Simulation summary

Mg13ZnSe14 (P3m1, trigonal), gap: G0W0, wavelength: 589, thickness: 500; r2SCAN; calculated Kane parameter Ep for the transition across the lowest direct bandgap: 0.09 eV
Zn3Ge2Te5 (R3m, rhombohedral); r2SCAN; calculated Kane parameter Ep for the transition across the lowest direct bandgap: 3.67 eV
CaFeScO4 (P21/m), gap: HSE06, wavelength: 193, thickness: 500; r2SCAN+U; calculated Kane parameter Ep for the transition across the lowest direct bandgap: 0.05 eV
LaPSe4 (I41/acd); r2SCAN; calculated Kane parameter Ep for the transition across the lowest direct bandgap: 0.35 eV
GeSeS (Pmmn); r2SCAN+D4; calculated Kane parameter Ep for the transition across the lowest direct bandgap: 0.39 eV
Nb2V4O9 (P-3c1, trigonal), gap: HSE06, wavelength: 633, thickness: 200; r2SCAN+U; calculated Kane parameter Ep for the transition across the lowest direct bandgap: 0.22 eV
GdAu3O6 (I4_1/a, tetragonal), gap: HSE06, wavelength: 589, thickness: 500; r2SCAN; calculated Kane parameter Ep for the transition across the lowest direct bandgap: 0.00 eV
Be2Si5H10 (P-1, triclinic); r2SCAN; calculated Kane parameter Ep for the transition across the lowest direct bandgap: 0.02 eV
LiSiSe (P-3m1, trigonal); r2SCAN; calculated Kane parameter Ep for the transition across the lowest direct bandgap: 1.57 eV
TiV2O4 (Fd-3m, cubic), gap: HSE06, wavelength: 589, thickness: 30; r2SCAN+U; calculated Kane parameter Ep for the transition across the lowest direct bandgap: 0.01 eV
DyWN3 (Pna2_1, orthorhombic); r2SCAN (remark: 4f levels left out); calculated Kane parameter Ep for the transition across the lowest direct bandgap: 0.31 eV
DyHS (P4/nmm, tetragonal); r2SCAN+rVV10 (remark: 4f levels left out); calculated Kane parameter Ep for the transition across the lowest direct bandgap: 0.00 eV